Simulation summary

We ran DFT (r2SCAN) on intermetallic HfAgAu2 (Pmmn, no. 59) and found that its gold electric field gradient (V_zz) is 7.64 ×10²¹ V/m², its Au quadrupolar asymmetry parameter η_Q is 0.16, its absolute value of the nuclear quadrupole coupling constant of gold is 101 MHz and its highest Au NQR frequency is 50.7 MHz.

We ran r2SCAN+rVV10 on AuGe5Te4 (Cm) and found that its gold electric field gradient (V_zz) is -12.7 ×10²¹ V/m², its Au quadrupolar asymmetry parameter η_Q is 0.07, its absolute value of the nuclear quadrupole coupling constant of gold is 168 MHz and its highest Au NQR frequency is 84.1 MHz.

We ran DFT (r2SCAN) on La8Au2Ga (C2/m) and found that its gold electric field gradient (V_zz) is 18.1 ×10²¹ V/m², its Au quadrupolar asymmetry parameter η_Q is 0.58, its absolute value of the nuclear quadrupole coupling constant of gold is 240 MHz and its highest Au NQR frequency is 127 MHz.

We ran DFT (r2SCAN) on AuZn2 (Cmcm) and found that its gold electric field gradient (V_zz) is 1.21 ×10²¹ V/m², its Au quadrupolar asymmetry parameter η_Q is 0.10, its absolute value of the nuclear quadrupole coupling constant of gold is 16.1 MHz and its highest Au NQR frequency is 8.05 MHz.

When HgIn2Se4 (I-4) is calculated with r2SCAN+rVV10, the mercury electric field gradient (V_zz) is -0.78 ×10²¹ V/m², the Hg quadrupolar asymmetry parameter η_Q is 0.00, the absolute value of the nuclear quadrupole coupling constant of mercury is 7.26 MHz and the highest Hg NQR frequency is 3.63 MHz.

When the strontium gold vanadium telluride SrAuVTe3 (P21/m, no. 11) is calculated with r2SCAN+rVV10, the gold electric field gradient (V_zz) is 8.94 ×10²¹ V/m² and the Au quadrupolar asymmetry parameter η_Q is 0.62.

When Hf3Au2Al4 (C2/m) is calculated with DFT (r2SCAN), the gold electric field gradient (V_zz) is 9.72 ×10²¹ V/m², the Au quadrupolar asymmetry parameter η_Q is 0.10, the absolute value of the nuclear quadrupole coupling constant of gold is 129 MHz and the highest Au NQR frequency is 64.4 MHz.

We ran DFT (r2SCAN) on the silver iridium sulfide AgIrS2 (P2/c, no. 13) and found that its iridium electric field gradient (V_zz) is 13.4 ×10²¹ V/m², its Ir quadrupolar asymmetry parameter η_Q is 0.16, its absolute value of the nuclear quadrupole coupling constant of iridium is 264 MHz and its highest Ir NQR frequency is 132 MHz.

When CaRhIr2Al4 (R-3m) is calculated with DFT (r2SCAN), the iridium electric field gradient (V_zz) is 1.19 ×10²¹ V/m², the Ir quadrupolar asymmetry parameter η_Q is 0.00, the absolute value of the nuclear quadrupole coupling constant of iridium is 23.5 MHz and the highest Ir NQR frequency is 11.8 MHz.

We ran DFT (r2SCAN) on CSc4Si2 (C2/m, no. 12) and found that its silicon electric field gradient (V_zz) is 1.61 ×10²¹ V/m², its Si quadrupolar asymmetry parameter η_Q is 0.22, its carbon electric field gradient (V_zz) is 0.99 ×10²¹ V/m² and its C quadrupolar asymmetry parameter η_Q is 0.69.

When the barium gold gallium telluride Ba2AuGaTe5 (Cmc21, no. 36) is calculated with r2SCAN+rVV10, the gold electric field gradient (V_zz) is 28.3 ×10²¹ V/m², the Au quadrupolar asymmetry parameter η_Q is 0.15, the absolute value of the nuclear quadrupole coupling constant of gold is 374 MHz and the highest Au NQR frequency is 188 MHz.

When intermetallic BaPt4In4 (P42/nmc, no. 137) is calculated with DFT (r2SCAN), the platinum electric field gradient (V_zz) is -19.4 ×10²¹ V/m² and the Pt quadrupolar asymmetry parameter η_Q is 0.30.

We ran DFT (r2SCAN) on Sc3Pt2Zn (P-3m1) and found that its platinum electric field gradient (V_zz) is 6.92 ×10²¹ V/m² and its Pt quadrupolar asymmetry parameter η_Q is 0.00.

When Ti2FePt (P4/mmm) is calculated with DFT (r2SCAN), the platinum electric field gradient (V_zz) is -17.0 ×10²¹ V/m² and the Pt quadrupolar asymmetry parameter η_Q is 0.00.

We ran DFT (r2SCAN) on BaCa2Al (P4/mmm) and found that its aluminum electric field gradient (V_zz) is -1.05 ×10²¹ V/m², its absolute value of the nuclear quadrupole coupling constant of aluminum is 3.74 MHz and its highest Al NQR frequency is 1.12 MHz.

When intermetallic Cu2AgAu2Zn2 (C2/m, no. 12) is calculated with DFT (r2SCAN), the gold electric field gradient (V_zz) is -0.93 ×10²¹ V/m², the Au quadrupolar asymmetry parameter η_Q is 0.73, the absolute value of the nuclear quadrupole coupling constant of gold is 12.4 MHz and the highest Au NQR frequency is 6.71 MHz.

When HgCd4S5 (R3m) is calculated with r2SCAN+rVV10, the mercury electric field gradient (V_zz) is -0.70 ×10²¹ V/m², the Hg quadrupolar asymmetry parameter η_Q is 0.00, the absolute value of the nuclear quadrupole coupling constant of mercury is 6.55 MHz and the highest Hg NQR frequency is 3.27 MHz.

When the copper gold aluminum telluride CuAuAl2Te4 (I-4, no. 82) is calculated with r2SCAN+rVV10, the gold electric field gradient (V_zz) is 1.02 ×10²¹ V/m² and the Au quadrupolar asymmetry parameter η_Q is 0.00.

We ran DFT (r2SCAN) on the iridium platinum germanide IrPtGe2 (P21/m, no. 11) and found that its iridium electric field gradient (V_zz) is 12.1 ×10²¹ V/m², its Ir quadrupolar asymmetry parameter η_Q is 0.58, its absolute value of the nuclear quadrupole coupling constant of iridium is 239 MHz, its highest Ir NQR frequency is 126 MHz, its platinum electric field gradient (V_zz) is 14.8 ×10²¹ V/m² and its Pt quadrupolar asymmetry parameter η_Q is 0.99.

When the mercury oxide HgO2 (C2/m, no. 12) is calculated with r2SCAN+rVV10, the mercury electric field gradient (V_zz) is -51.3 ×10²¹ V/m², the Hg quadrupolar asymmetry parameter η_Q is 0.70, the absolute value of the nuclear quadrupole coupling constant of mercury is 480 MHz and the highest Hg NQR frequency is 259 MHz.

When the silver mercury bromide AgHgBr3 (Cmc21, no. 36) is calculated with r2SCAN+rVV10, the mercury electric field gradient (V_zz) is -23.5 ×10²¹ V/m², the Hg quadrupolar asymmetry parameter η_Q is 0.21, the absolute value of the nuclear quadrupole coupling constant of mercury is 219 MHz and the highest Hg NQR frequency is 111 MHz.

We ran DFT (r2SCAN) on CeCu2Al5 (Immm) and found that its copper electric field gradient (V_zz) is 1.16 ×10²¹ V/m², its Cu quadrupolar asymmetry parameter η_Q is 0.70, its absolute value of the nuclear quadrupole coupling constant of copper is 6.17 MHz and its highest Cu NQR frequency is 3.33 MHz.

We ran DFT (r2SCAN) on CaLaIrCu (Amm2) and found that its lanthanum electric field gradient (V_zz) is -1.00 ×10²¹ V/m².

We ran DFT (r2SCAN) on intermetallic Ba12Ag6Zn (Im-3, no. 204) and found that its barium electric field gradient (V_zz) is 2.83 ×10²¹ V/m², its Ba quadrupolar asymmetry parameter η_Q is 0.93, its absolute value of the nuclear quadrupole coupling constant of barium is 16.2 MHz, its highest Ba NQR frequency is 9.18 MHz, its silver electric field gradient (V_zz) is 8.42 ×10²¹ V/m² and its Ag quadrupolar asymmetry parameter η_Q is 0.42.

When the calcium lanthanum gold selenide CaLaAuSe3 (Cmcm, no. 63) is calculated with r2SCAN+rVV10, the gold electric field gradient (V_zz) is 10.9 ×10²¹ V/m², the Au quadrupolar asymmetry parameter η_Q is 0.81, the absolute value of the nuclear quadrupole coupling constant of gold is 144 MHz and the highest Au NQR frequency is 79.7 MHz.

When intermetallic FeIrPd (P4/nmm, no. 129) is calculated with DFT (r2SCAN), the iridium electric field gradient (V_zz) is 3.09 ×10²¹ V/m², the Ir quadrupolar asymmetry parameter η_Q is 0.64, the absolute value of the nuclear quadrupole coupling constant of iridium is 60.9 MHz and the highest Ir NQR frequency is 32.4 MHz.

We ran r2SCAN+rVV10 on Au2BaGeS4 (I222, no. 23) and found that its gold electric field gradient (V_zz) is -45.4 ×10²¹ V/m² and its Au quadrupolar asymmetry parameter η_Q is 0.02.

We ran DFT (r2SCAN) on intermetallic Y4Mg3Au (P4/mmm, no. 123) and found that its gold electric field gradient (V_zz) is -13.2 ×10²¹ V/m², its Au quadrupolar asymmetry parameter η_Q is 0.00, its absolute value of the nuclear quadrupole coupling constant of gold is 175 MHz and its highest Au NQR frequency is 87.6 MHz.

When the iron gold telluride FeAuTe4 (C2/m, no. 12) is calculated with r2SCAN+rVV10, the gold electric field gradient (V_zz) is -15.5 ×10²¹ V/m², the Au quadrupolar asymmetry parameter η_Q is 0.10, the absolute value of the nuclear quadrupole coupling constant of gold is 205 MHz and the highest Au NQR frequency is 103 MHz.

When the barium mercury nickel fluoride BaHgNiF6 (P-31c, no. 163) is calculated with r2SCAN+U, the mercury electric field gradient (V_zz) is 11.5 ×10²¹ V/m² and the Hg quadrupolar asymmetry parameter η_Q is 0.00.

We ran DFT (r2SCAN) on CoRhIr2 (I4/mmm) and found that its iridium electric field gradient (V_zz) is 4.41 ×10²¹ V/m², its Ir quadrupolar asymmetry parameter η_Q is 0.00, its absolute value of the nuclear quadrupole coupling constant of iridium is 87.0 MHz and its highest Ir NQR frequency is 43.5 MHz.

We ran DFT (r2SCAN) on intermetallic Sr2MgIr2Ga (Ibam, no. 72) and found that its iridium electric field gradient (V_zz) is -4.49 ×10²¹ V/m², its Ir quadrupolar asymmetry parameter η_Q is 0.96, its absolute value of the nuclear quadrupole coupling constant of iridium is 88.5 MHz and its highest Ir NQR frequency is 50.6 MHz.